Calculated properties

r2SCAN ΔSCF on r2SCAN+rVV10 geometries gives a Si atom (bonded to 2 C and 2 Cl, and to N of the surface) of intact adsorbed SiMe2Cl2 on pristine TiN(100) (θ = 0.86 nm⁻²) (remark: not checked against measurements; partly dissociated, with a bond stretched by over 18%; at best metastable, as a reacted form is lower) a core-level Si 2p3/2 binding-energy shift (relative to Si bonded to 2 C and 2 Cl in gaseous SiMe2Cl2, after adding the adsorbate-free surface's work function) of -3.15 eV, an initial-state part of the Si 2p3/2 shift (relative to Si bonded to 2 C and 2 Cl in gaseous SiMe2Cl2, after adding the adsorbate-free surface's work function) of -0.84 eV and a final-state (screening) part of the Si 2p3/2 shift (relative to Si bonded to 2 C and 2 Cl in gaseous SiMe2Cl2, after adding the adsorbate-free surface's work function) of -2.31 eV.